crystal, symmetry, system, method, electron affinity [eV]
CsZnAs, C2/m, "(010) surface, 10.4 Å film", r2SCAN+SOC, 2.04